Calculations on Al$_3$RhMg$_2$ (R-3m) with HISS yield an elastic stiffness coefficient c$_{33}$ of 239.7 GPa, an elastic stiffness coefficient c$_{44}$ of 75.27 GPa and a Poisson's ratio (Voigt–Reuss–Hill average) of 0.229. Calculations on Ru$_2$ZrSi$_2$ (I4/mmm) with r2SCAN meta-GGA yield an elastic stiffness coefficient c$_{33}$ of 324.1 GPa, an elastic stiffness coefficient c$_{44}$ of 78.48 GPa, a Poisson's ratio (Voigt–Reuss–Hill average) of 0.305, a longitudinal sound velocity v$_l$ (polycrystalline) of 6.572 km s⁻¹, a polycrystalline transverse sound velocity of 3.484 km s⁻¹ and a θ$_D$ from elastic constants of 464.7 K. Calculations on UMn4P2 (P42/mnm) with GGA-PBEsol yield an elastic stiffness coefficient c$_{33}$ of 371.1 GPa, an elastic stiffness coefficient c$_{44}$ of 126.0 GPa and a Poisson's ratio (Voigt–Reuss–Hill average) of 0.359. Calculations on ZrYAs (P4/nmm) with GGA-PBEsol yield an elastic stiffness coefficient c$_{33}$ of 195.7 GPa, an elastic stiffness coefficient c$_{44}$ of 61.03 GPa, a Poisson's ratio (Voigt–Reuss–Hill average) of 0.275, a longitudinal sound velocity v$_l$ (polycrystalline) of 5.126 km s⁻¹, a polycrystalline transverse sound velocity of 2.856 km s⁻¹ and a θ$_D$ from elastic constants of 339.8 K. Calculations on Ru$_5$NbTi$_4$ (P4/mmm) with GGA-PBEsol yield an elastic stiffness coefficient c$_{33}$ of 413.3 GPa, an elastic stiffness coefficient c$_{44}$ of 92.63 GPa, a Poisson's ratio (Voigt–Reuss–Hill average) of 0.304, a longitudinal sound velocity v$_l$ (polycrystalline) of 6.485 km s⁻¹, a polycrystalline transverse sound velocity of 3.438 km s⁻¹ and a θ$_D$ from elastic constants of 470.6 K. Calculations on Sn$_2$YCa (P4/mmm) with PBEsol+D3(BJ) yield an elastic stiffness coefficient c$_{33}$ of 112.3 GPa, an elastic stiffness coefficient c$_{44}$ of 41.40 GPa and a Poisson's ratio (Voigt–Reuss–Hill average) of 0.271. With GGA-PBEsol, we obtain for BaBrI (P-62m) an elastic stiffness coefficient c$_{33}$ of 40.93 GPa, an elastic stiffness coefficient c$_{44}$ of 17.48 GPa, a Poisson's ratio (Voigt–Reuss–Hill average) of 0.292, a longitudinal sound velocity v$_l$ (polycrystalline) of 3.009 km s⁻¹, a polycrystalline transverse sound velocity of 1.631 km s⁻¹ and a θ$_D$ from elastic constants of 164.8 K. With GGA-PBEsol, we obtain for IrRuO$_4$ (I4$_1$md) an elastic stiffness coefficient c$_{33}$ of 635.0 GPa, an elastic stiffness coefficient c$_{44}$ of 114.7 GPa, a Poisson's ratio (Voigt–Reuss–Hill average) of 0.342, a longitudinal sound velocity v$_l$ (polycrystalline) of 6.732 km s⁻¹, a polycrystalline transverse sound velocity of 3.299 km s⁻¹ and a θ$_D$ from elastic constants of 505.5 K. With r2SCAN meta-GGA, we obtain for GaZr$_2$N (R-3m) an elastic stiffness coefficient c$_{33}$ of 237.4 GPa, an elastic stiffness coefficient c$_{44}$ of 90.85 GPa, a Poisson's ratio (Voigt–Reuss–Hill average) of 0.267, a longitudinal sound velocity v$_l$ (polycrystalline) of 6.194 km s⁻¹, a polycrystalline transverse sound velocity of 3.491 km s⁻¹ and a θ$_D$ from elastic constants of 458.3 K. Calculations on ZnAgY$_4$ (P4/mmm) with GGA-PBEsol yield an elastic stiffness coefficient c$_{33}$ of 81.18 GPa, an elastic stiffness coefficient c$_{44}$ of 39.33 GPa, a Poisson's ratio (Voigt–Reuss–Hill average) of 0.276, a longitudinal sound velocity v$_l$ (polycrystalline) of 4.040 km s⁻¹, a polycrystalline transverse sound velocity of 2.248 km s⁻¹ and a θ$_D$ from elastic constants of 253.1 K. With GGA-PBEsol, we obtain for Cs3InBr4 (I4/mmm) an elastic stiffness coefficient c$_{33}$ of 32.49 GPa, an elastic stiffness coefficient c$_{44}$ of 2.90 GPa, a highest phonon frequency at q = 0 for the cell used in the calculation of 92.55 1/cm, a Poisson's ratio (Voigt–Reuss–Hill average) of 0.322, a longitudinal sound velocity v$_l$ (polycrystalline) of 2.339 km s⁻¹ and a polycrystalline transverse sound velocity of 1.198 km s⁻¹. With GGA-PBEsol, we obtain for Zn$_2$Ca$_2$SiGe (P-6m2) an elastic stiffness coefficient c$_{33}$ of 58.46 GPa, an elastic stiffness coefficient c$_{44}$ of 41.90 GPa, a Poisson's ratio (Voigt–Reuss–Hill average) of 0.191, a longitudinal sound velocity v$_l$ (polycrystalline) of 5.273 km s⁻¹, a polycrystalline transverse sound velocity of 3.259 km s⁻¹ and a θ$_D$ from elastic constants of 389.9 K. With HSE06 hybrid DFT, we obtain for PdCoIn4 (P4/mmm) an elastic stiffness coefficient c$_{33}$ of 136.6 GPa, an elastic stiffness coefficient c$_{44}$ of 36.05 GPa, a Poisson's ratio (Voigt–Reuss–Hill average) of 0.328, a longitudinal sound velocity v$_l$ (polycrystalline) of 4.074 km s⁻¹, a polycrystalline transverse sound velocity of 2.063 km s⁻¹ and a θ$_D$ from elastic constants of 251.4 K. With GFN1-xTB (tight binding), we obtain for SnC$_5$Si$_2$ (I-4) an elastic stiffness coefficient c$_{33}$ of 395.7 GPa, an elastic stiffness coefficient c$_{44}$ of 183.5 GPa, a highest phonon frequency at q = 0 for the cell used in the calculation of 950.1 1/cm, a Poisson's ratio (Voigt–Reuss–Hill average) of 0.245, an empirically estimated Vickers hardness of 22.45 GPa and a longitudinal sound velocity v$_l$ (polycrystalline) of 9.517 km s⁻¹. With GGA-PBEsol, we obtain for IrRh4In5 (P4/mmm) an elastic stiffness coefficient c$_{33}$ of 215.6 GPa, an elastic stiffness coefficient c$_{44}$ of 92.39 GPa, a Poisson's ratio (Voigt–Reuss–Hill average) of 0.332, a longitudinal sound velocity v$_l$ (polycrystalline) of 4.747 km s⁻¹, a polycrystalline transverse sound velocity of 2.382 km s⁻¹ and a θ$_D$ from elastic constants of 313.8 K. Calculations on Co$_2$Sc$_2$GeSi (P4mm) with r2SCAN meta-GGA yield an elastic stiffness coefficient c$_{33}$ of 193.6 GPa, an elastic stiffness coefficient c$_{44}$ of 63.60 GPa, a Poisson's ratio (Voigt–Reuss–Hill average) of 0.243, a longitudinal sound velocity v$_l$ (polycrystalline) of 6.402 km s⁻¹, a polycrystalline transverse sound velocity of 3.731 km s⁻¹ and a θ$_D$ from elastic constants of 495.4 K. With GGA-PBEsol, we obtain for Al$_5$PdY$_3$ (P-62m) an elastic stiffness coefficient c$_{33}$ of 151.4 GPa, an elastic stiffness coefficient c$_{44}$ of 85.26 GPa, a Poisson's ratio (Voigt–Reuss–Hill average) of 0.217, a longitudinal sound velocity v$_l$ (polycrystalline) of 6.098 km s⁻¹, a polycrystalline transverse sound velocity of 3.667 km s⁻¹ and a θ$_D$ from elastic constants of 443.7 K. Calculations on SrYPt2P2 (P-3m1) with GGA-PBEsol yield an elastic stiffness coefficient c$_{33}$ of 132.7 GPa, an elastic stiffness coefficient c$_{44}$ of 42.54 GPa, a Poisson's ratio (Voigt–Reuss–Hill average) of 0.311, a longitudinal sound velocity v$_l$ (polycrystalline) of 4.496 km s⁻¹, a polycrystalline transverse sound velocity of 2.355 km s⁻¹ and a θ$_D$ from elastic constants of 289.0 K. With GGA-PBEsol, we obtain for ZnPt$_5$ (P4/mmm) an elastic stiffness coefficient c$_{33}$ of 314.2 GPa, an elastic stiffness coefficient c$_{44}$ of 79.77 GPa, a Poisson's ratio (Voigt–Reuss–Hill average) of 0.378, a longitudinal sound velocity v$_l$ (polycrystalline) of 4.212 km s⁻¹, a polycrystalline transverse sound velocity of 1.866 km s⁻¹ and a θ$_D$ from elastic constants of 256.0 K. With GGA-PBEsol, we obtain for WCo$_2$Si$_2$ (I4/mmm) an elastic stiffness coefficient c$_{33}$ of 390.9 GPa, an elastic stiffness coefficient c$_{44}$ of 72.95 GPa, a Poisson's ratio (Voigt–Reuss–Hill average) of 0.337, a longitudinal sound velocity v$_l$ (polycrystalline) of 6.070 km s⁻¹, a polycrystalline transverse sound velocity of 3.007 km s⁻¹ and a θ$_D$ from elastic constants of 437.9 K. Calculations on Cr$_3$Si$_4$ (I4/mmm) with GGA-PBEsol yield an elastic stiffness coefficient c$_{33}$ of 441.9 GPa, an elastic stiffness coefficient c$_{44}$ of 215.0 GPa, a Poisson's ratio (Voigt–Reuss–Hill average) of 0.201, a longitudinal sound velocity v$_l$ (polycrystalline) of 8.894 km s⁻¹, a polycrystalline transverse sound velocity of 5.443 km s⁻¹ and a θ$_D$ from elastic constants of 791.3 K. With GGA-PBEsol, we obtain for AgAu$_4$Ni (P4/mmm) an elastic stiffness coefficient c$_{33}$ of 186.6 GPa, an elastic stiffness coefficient c$_{44}$ of 59.09 GPa, a Poisson's ratio (Voigt–Reuss–Hill average) of 0.402, a longitudinal sound velocity v$_l$ (polycrystalline) of 3.596 km s⁻¹, a polycrystalline transverse sound velocity of 1.453 km s⁻¹ and a θ$_D$ from elastic constants of 195.2 K. With GGA-PBEsol, we obtain for CrMo$_2$WN$_4$ (P3m1) an elastic stiffness coefficient c$_{33}$ of 816.3 GPa, an elastic stiffness coefficient c$_{44}$ of 227.9 GPa and a Poisson's ratio (Voigt–Reuss–Hill average) of 0.244. With HISS, we obtain for YScZnIn (P42/mmc) an elastic stiffness coefficient c$_{33}$ of 89.87 GPa, an elastic stiffness coefficient c$_{44}$ of 68.38 GPa, a Poisson's ratio (Voigt–Reuss–Hill average) of 0.257, a longitudinal sound velocity v$_l$ (polycrystalline) of 4.647 km s⁻¹, a polycrystalline transverse sound velocity of 2.656 km s⁻¹ and a θ$_D$ from elastic constants of 310.0 K. Calculations on HfSc$_3$C$_2$S$_2$ (P3m1) with GGA-PBEsol yield an elastic stiffness coefficient c$_{33}$ of 289.3 GPa, an elastic stiffness coefficient c$_{44}$ of 111.7 GPa, a Poisson's ratio (Voigt–Reuss–Hill average) of 0.204, a longitudinal sound velocity v$_l$ (polycrystalline) of 7.190 km s⁻¹, a polycrystalline transverse sound velocity of 4.385 km s⁻¹ and a θ$_D$ from elastic constants of 587.9 K. Calculations on Sn$_2$AgRh$_2$ (P4/mbm) with GGA-PBEsol yield an elastic stiffness coefficient c$_{33}$ of 214.4 GPa, an elastic stiffness coefficient c$_{44}$ of 64.51 GPa, a Poisson's ratio (Voigt–Reuss–Hill average) of 0.350, a longitudinal sound velocity v$_l$ (polycrystalline) of 4.622 km s⁻¹, a polycrystalline transverse sound velocity of 2.220 km s⁻¹ and a θ$_D$ from elastic constants of 287.3 K. With GGA-PBEsol, we obtain for InAg$_4$ (I4/m) an elastic stiffness coefficient c$_{33}$ of 121.6 GPa, an elastic stiffness coefficient c$_{44}$ of 48.09 GPa and a Poisson's ratio (Voigt–Reuss–Hill average) of 0.392. Calculations on Al$_2$Pt$_3$Ca (P6/mmm) with GGA-PBEsol yield an elastic stiffness coefficient c$_{33}$ of 302.6 GPa, an elastic stiffness coefficient c$_{44}$ of 66.29 GPa and a Poisson's ratio (Voigt–Reuss–Hill average) of 0.270. Calculations on Hf$_3$C$_2$N (P-3m1) with GGA-PBEsol yield an elastic stiffness coefficient c$_{33}$ of 503.9 GPa, an elastic stiffness coefficient c$_{44}$ of 209.0 GPa, a Poisson's ratio (Voigt–Reuss–Hill average) of 0.192, a longitudinal sound velocity v$_l$ (polycrystalline) of 6.305 km s⁻¹, a polycrystalline transverse sound velocity of 3.895 km s⁻¹ and a θ$_D$ from elastic constants of 558.8 K. With GGA-PBEsol, we obtain for ZrNi$_2$Ge$_2$ (P4/nmm) an elastic stiffness coefficient c$_{33}$ of 202.7 GPa, an elastic stiffness coefficient c$_{44}$ of 66.09 GPa, a Poisson's ratio (Voigt–Reuss–Hill average) of 0.357, a longitudinal sound velocity v$_l$ (polycrystalline) of 5.350 km s⁻¹, a polycrystalline transverse sound velocity of 2.522 km s⁻¹ and a θ$_D$ from elastic constants of 347.3 K. With GGA-PBEsol, we obtain for Al$_3$CuPd$_2$ (P4/mmm) an elastic stiffness coefficient c$_{33}$ of 189.0 GPa, an elastic stiffness coefficient c$_{44}$ of 90.76 GPa, a Poisson's ratio (Voigt–Reuss–Hill average) of 0.342, a longitudinal sound velocity v$_l$ (polycrystalline) of 5.659 km s⁻¹, a polycrystalline transverse sound velocity of 2.775 km s⁻¹ and a θ$_D$ from elastic constants of 387.1 K. With GGA-PBEsol, we obtain for Pd6SiSb2 (P-62m) an elastic stiffness coefficient c$_{33}$ of 159.6 GPa, an elastic stiffness coefficient c$_{44}$ of 41.22 GPa, a Poisson's ratio (Voigt–Reuss–Hill average) of 0.392, a longitudinal sound velocity v$_l$ (polycrystalline) of 4.430 km s⁻¹, a polycrystalline transverse sound velocity of 1.866 km s⁻¹ and a θ$_D$ from elastic constants of 249.1 K.